First-principles data

InGaZnO4 quenched into the amorphous state at 270 K ps⁻¹, O atom (neighbours Ga at 1.85 Å (which has 4 O), Ga at 1.87 Å (4 O), In at 2.25 Å (3 O); 2.93 Å from the defect) at an O vacancy holding one H (charge 0; as H on metal; the missing O was bonded to 2 In and 1 Zn; nearest metals In at 1.8 Å, In at 2.0 Å, In at 2.6 Å, Ga at 3.2 Å and Ga at 3.3 Å)
functional: LAK on r2SCAN geometries
remark: a learned potential made the glass; this form is never the stable one in HSE06
site-projected s spin magnetisation (PAW sphere): 0.008 electrons
α minus β p-electron population in the atom's PAW sphere: 0.060 electrons

monoclinic polymorph of ZrO2 (space group P21/c), clamped to the polar phase's (001) plane at +2% biaxial strain, in its own lowest orientation
functional: r2SCAN+rVV10
remark: not checked against measurements
mean static relative permittivity at constant strain: 19.5
static permittivity normal to the film at fixed strain, with its long axis in the film's plane and its twofold axis in the film's plane: 22.2
mean optical dielectric constant: 4.86
smallest principal component of the clamped static dielectric tensor: 16.4
middle eigenvalue of the static dielectric tensor at fixed strain: 20.0
highest principal static k value at fixed strain: 22.2

cleavage of the Ga–N bond by HBr in water for the Ga(OH)2(H2O)-NHGa(OH)2(H2O) cluster model of GaN, 3 further explicit waters, etchant at 1 mol/L, its parts already together, a path on which the metal first binds the new group
functional: LC-ωPBE-D3(BJ)/SMD//B3LYP-D4
remark: this method missed its lab check; the change with temperature is unreliable; the metal has fewer neighbors than in many solids, so may react far more easily than its film; the metal may hold too few waters; ωB97M-V's barriers on metals are below measured ones; forms with a further bridge, which can be much lower, were left out
base-10 logarithm of the per-bond Eyring rate in s⁻¹ at 80 °C and a pre-associated etchant concentration of 1 mol L⁻¹: 3.1

Ru deposition on an Ru(0001) substrate by thermal ALD with sequential exposures to RuO4 and then CH3OH, doses: 10 Pa for 2 s then 100 Pa for 10 s, with 5 s purges
functional: a mean-field microkinetic model on RPBE//rev-vdW-DF2 (worse than guessing on published processes)
remark: this model missed its lab check; etching; that may be false, as this functional puts deposition too far uphill; etching may be this functional's error
net Ru growth per cycle at 400 °C: -1.5 atoms/nm²

orthorhombic Rb2Au3Tl (space group Pmma), r2SCAN structure, axes a < b < c
functional: DFT (r2SCAN)
mean Fermi velocity v_F: 6.82 ×10⁵ m/s

bare Al(110) following fluorine adsorption, 8.9 × 10¹⁴ cm⁻² F added, 0.90 nm² cell
functional: rev-vdW-DF2//r2SCAN+rVV10
remark: a rebuilt layer, which a real surface needn't reach; r2SCAN+rVV10 missed its lab check on level shifts
work function (WF): 5.60 eV
Δφ vs. the unmodified surface: 1.34 eV

SiC on Al-terminated θ-CuAl2(001)
functional: rev-vdW-DF2
nearest-neighbour C_ads–Al_surf distance: 2.00 angstrom
nearest-neighbour Si_ads–Al_surf distance: 2.69 angstrom
C-Si bond length of the adsorbed species: 1.79 angstrom

amorphous SnO2, reaction Sn-O + HF → Sn-F + H-O of one molecule with one Sn-O bond, at one 2.05 Å bond picked as typical, with the attacked Sn bonded to 6 O, and the leaving O to 3 Sn at angles of 102° and 130° to the bond, in the product
functional: r2SCAN+rVV10
remark: a learned potential made the glass; other bonds change too; the molecule falls apart with no barrier; the attacked bond doesn't fully break
distance between the attacked Sn and the leaving O: 2.51 angstrom
d(Sn–F) between the attacked atom and the F from the molecule: 2.15 angstrom
distance between the F of the molecule and the transferred H: 1.81 angstrom
separation between the departing oxygen and the hydrogen being transferred: 0.98 angstrom

isolated neutral Zn–Tc atom pair, lowest electronic state found, relative to the separate atoms
functional: scalar-relativistic MP2
remark: not checked against measurements
E_int at R = 0.3 Å: 8206.6 eV
E_int at R = 0.35 Å: 5522.8 eV
E_int at R = 0.4 Å: 3821.7 eV
E_int at R = 0.45 Å: 2734.6 eV
E_int at R = 0.5 Å: 2015.0 eV
E_int at R = 0.6 Å: 1063.9 eV

the reaction RuF4* → RuF3* + F* on Al-terminated RuAl(100) precovered with 4.7 I per nm², 1.07 nm² cell
functional: rev-vdW-DF2
remark: the layer rearranges into a higher form than its reference, and a lower one may exist
Ru–F distance in the transition state, breaking bond: 2.71 angstrom
magnitude of the TS imaginary frequency with the slab atoms held fixed: 107 cm-1
transition-state net Bader charge of the adsorbate: -3.06 e
ZPE correction to E_a,fwd: -0.04 eV

polar orthorhombic (Pca21) Hf0.5Zr0.5O2 with Ca on 3.12% of the cation sites and compensating vacancies on 1.56% of the O sites, (111) film at +3% biaxial strain, one quasi-random Zr16Hf15CaO63 cell
functional: r2SCAN+rVV10
remark: not checked against measurements
calculated E_gap (counting any defect levels): 4.0 eV

reaction Mo(N(CH3)2)2(NH)* → Mo(HN(CH3)2)(N(CH3)2)N* on Mo/N-terminated β-Mo2N(001)
functional: rev-vdW-DF2
remark: this method puts whole depositions too far uphill
energy of reaction with all species adsorbed separately: 0.37 eV